Calculated properties

Calculations on the etch step (*O)3SiF + HF(g) → (*O)2SiF2 + *OH (HF breaking the Si-O back bond, with a neighbouring group of the surface as the proton's relay) on α-quartz SiO2(10-10) with 7.6 vicinal silanols per nm² (1.31 nm² cell) with r²SCAN+rVV10 yield a lower bound on the transition state's imaginary frequency of 270 cm-1.
Calculations on the etch step (*Si)GeCl3 + *Si-Cl → *Si-*Si + GeCl4(g), where the two that stay were already bonded before the step (GeCl4 leaving, with a neighbour's Cl; once the site has reacted with 2 HCl) on (2×1)-reconstructed Si0.5Ge0.5(100) surface with each dimer atom terminated by one chlorine atom (at the Ge that starts bonded to Cl at 2.15, Cl at 2.16, Cl at 2.16 and Si at 2.45 Å, whose 2.45 Å bond breaks, 1.22 nm² cell) with r²SCAN+rVV10 (remark: includes the strain of a crowded layer; one random arrangement of the alloy; the saddle covers only part of the step; so low a frequency is only rough) yield a lower bound on the transition state's imaginary frequency of 173 cm-1.